First-principles data

MgSc5Ti13N20 [P1], wavelength: 633, thickness: 10 by r²SCAN, for the best-conducting or the mean polarisation (remark: above a zero of ε1 at 1.86 eV that is too damped to count) -> lowest plasmon excitation energy (polarization-averaged or polarized along the best-conducting direction) 12.44 eV
K2In2BiSb [P4/nmm] by r²SCAN+rVV10, for the best-conducting or the mean polarisation (remark: above a zero of ε1 at 1.16 eV that is too damped to count) -> lowest plasmon excitation energy (polarization-averaged or polarized along the best-conducting direction) 10.19 eV
rock-salt terbium monoantimonide by r²SCAN+rVV10, for the best-conducting or the mean polarisation (remark: above a zero of ε1 at 0.57 eV that is too damped to count) -> lowest plasmon excitation energy (polarization-averaged or polarized along the best-conducting direction) 15.23 eV
Sc3Ti4N7 [R3] by r²SCAN, for the best-conducting or the mean polarisation (remark: above a zero of ε1 at 2.16 eV that is too damped to count) -> lowest plasmon excitation energy (polarization-averaged or polarized along the best-conducting direction) 13.22 eV
LiY2NCl2 [P-3m1] by r²SCAN+D4, for the best-conducting or the mean polarisation (remark: above a zero of ε1 at 0.76 eV that is too damped to count) -> lowest plasmon excitation energy (polarization-averaged or polarized along the best-conducting direction) 16.26 eV
KBa3Bi4O12 [P-42m] by r²SCAN+rVV10, for the best-conducting or the mean polarisation -> lowest plasmon excitation energy (polarization-averaged or polarized along the best-conducting direction) 1.79 eV
In3SnO6 [Ibca] by r²SCAN, for the best-conducting or the mean polarisation -> lowest plasmon excitation energy (polarization-averaged or polarized along the best-conducting direction) 1.80 eV
Tm5Mg2S8 [I4/mmm] by r²SCAN, for the best-conducting or the mean polarisation -> lowest plasmon excitation energy (polarization-averaged or polarized along the best-conducting direction) 2.06 eV
Li2Mg4Pd4GeSb3 [Cmm2] by r²SCAN+rVV10, for the best-conducting or the mean polarisation -> lowest plasmon excitation energy (polarization-averaged or polarized along the best-conducting direction) 1.82 eV
Zr3Se4 [Cmmm] by r²SCAN+rVV10, for the best-conducting or the mean polarisation (remark: above a zero of ε1 at 2.23 eV that is too damped to count) -> lowest plasmon excitation energy (polarization-averaged or polarized along the best-conducting direction) 19.32 eV
LiMgIrSn [F-43m] by r²SCAN+rVV10, for the best-conducting or the mean polarisation -> lowest plasmon excitation energy (polarization-averaged or polarized along the best-conducting direction) 3.31 eV
Te2Se [C2/m] by r²SCAN+rVV10, for the best-conducting or the mean polarisation -> lowest plasmon excitation energy (polarization-averaged or polarized along the best-conducting direction) 6.16 eV
Be12SiB6 [Cm] by r²SCAN, for the best-conducting or the mean polarisation -> lowest plasmon excitation energy (polarization-averaged or polarized along the best-conducting direction) 2.19 eV
rock-salt zirconium(III) nitride by r²SCAN+rVV10, for the best-conducting or the mean polarisation -> lowest plasmon excitation energy (polarization-averaged or polarized along the best-conducting direction) 3.26 eV
Be5Si3 [Cmcm], wavelength: 633, thickness: 10 by r²SCAN, for the best-conducting or the mean polarisation (remark: above a zero of ε1 at 0.78 eV that is too damped to count) -> lowest plasmon excitation energy (polarization-averaged or polarized along the best-conducting direction) 17.93 eV
Pt2ZnAlGeSi [Pnma] by r²SCAN, for the best-conducting or the mean polarisation (remark: above a zero of ε1 at 2.73 eV that is too damped to count) -> lowest plasmon excitation energy (polarization-averaged or polarized along the best-conducting direction) 17.37 eV
KSr3Ta4O12 [Im-3] by r²SCAN, for the best-conducting or the mean polarisation -> lowest plasmon excitation energy (polarization-averaged or polarized along the best-conducting direction) 2.20 eV
Th3Ni4In13 [Pm-3n] by r²SCAN, for the best-conducting or the mean polarisation (remark: above a zero of ε1 at 0.70 eV that is too damped to count) -> lowest plasmon excitation energy (polarization-averaged or polarized along the best-conducting direction) 12.42 eV
Pt3Te22 [Cm], wavelength: 633, thickness: 10 by r²SCAN, for the best-conducting or the mean polarisation (remark: above a zero of ε1 at 5.12 eV that is too damped to count) -> lowest plasmon excitation energy (polarization-averaged or polarized along the best-conducting direction) 17.36 eV
NiCu3Be4 [I4/mmm] by r²SCAN, for the best-conducting or the mean polarisation (remark: above a zero of ε1 at 3.80 eV that is too damped to count) -> lowest plasmon excitation energy (polarization-averaged or polarized along the best-conducting direction) 17.36 eV
LiIn2Ga4 [Fmmm] by r²SCAN, for the best-conducting or the mean polarisation -> lowest plasmon excitation energy (polarization-averaged or polarized along the best-conducting direction) 12.61 eV
Al3Zr7N11 [P31m], wavelength: 555, thickness: 200 by r²SCAN, for the best-conducting or the mean polarisation (remark: above a zero of ε1 at 0.43 eV that is too damped to count) -> lowest plasmon excitation energy (polarization-averaged or polarized along the best-conducting direction) 16.06 eV
B2 ScCu [Pm-3m] by r²SCAN+rVV10, for the best-conducting or the mean polarisation (remark: above a zero of ε1 at 2.38 eV that is too damped to count) -> lowest plasmon excitation energy (polarization-averaged or polarized along the best-conducting direction) 13.12 eV
MgSc3Zr2N6 [C2/m] by r²SCAN, for the best-conducting or the mean polarisation -> lowest plasmon excitation energy (polarization-averaged or polarized along the best-conducting direction) 1.50 eV